Simulation summary

| Crystal | Case | Theory | Longest Ni-C bond length in the adsorbate [angstrom] |
|---|---|---|---|
| Ni(acac)2 adsorbed on Al/Ni-terminated NiAl(110) precovered with 1.2 acac per nm² | 1.64 nm² cell, acac: acetylacetonate | rev-vdW-DF2 | 2.11 |